BaInAs (barium indium arsenide) (Pnma) | r2SCAN | density 5.61 g/cm³ | energy above competing phases -18 meV/atom | cohesive energy 3.45 eV/atom | states at Fermi level 0.09 per eV per atom
BiInTe (Pbam) | r2SCAN+rVV10 | density 7.17 g/cm³ | energy above competing phases -15 meV/atom | cohesive energy 2.87 eV/atom